Computed values

[HSE06] MoW2S6, neutral antisite sulfur on the molybdenum sublattice in a sheet, supercell of 36 atoms: valence band maximum below the vacuum level = 5.69 eV
[GGA-PBE] Ge3H, sheet: valence band maximum below the vacuum level = 4.25 eV
[PBE0@PBE] ordered Ge0.25Si0.75(11-20) in #156, H-terminated 7.7 Å slab: valence band maximum below the vacuum level = 5.53 eV
[PBE+D3(BJ)] CaH4CdO4 in #10, sheet, 3-layer slab: valence band maximum below the vacuum level = 4.55 eV
[PBE+D3(BJ)] ordered WS1.25Se0.75 in #8, sheet, 2-layer slab (remark: doubtful): valence band maximum below the vacuum level = 4.54 eV
[r2SCAN+D3(BJ)] Mg2SnS3 in P-3m1, (10-10) surface, 16.4 Å film: valence band maximum below the vacuum level = 3.94 eV
[GGA-PBEsol] In3Ga2P3As2(11-20) in #160, thickness t = 6.1 Å: valence band maximum below the vacuum level = 5.14 eV
[HSE06@PBE] tetragonal GeO2(110), thickness t = 12.5 Å: valence band maximum below the vacuum level = 9.29 eV
[HSE06] Cd2Zn3S3Se2(11-20) in #160, thickness t = 4.0 Å: valence band maximum below the vacuum level = 6.63 eV
[r2SCAN+rVV10] HInO2 in Pmn21, (100) surface, 13.3 Å film: valence band maximum below the vacuum level = 6.67 eV
[GGA-PBEsol] Sr2MgH6 in P-3m1, (10-10) surface, 9.4 Å film: valence band maximum below the vacuum level = 2.77 eV
[rev-vdW-DF2] BaAg2TiS4 in I222, (010) surface, 3.5 Å film: valence band maximum below the vacuum level = 5.88 eV